DFT results

Within r²SCAN+rVV10, CuSe6Cl2 in P-1, no. 2 is found to have a hole band mass in a direction inclined at 2° to [100] of 2.5 m₀, a mh at 14° to [001] of 4.4 m₀ and a hole effective mass at 14° from the normal to the ac plane of 6.1 m₀.
Ba3SnGe2O8 in P-3m1, no. 164 was studied in r2SCAN, where its hole effective mass in the ab plane equals 1.7 m₀ and its hole effective mass along the c axis equals 7.4 m₀.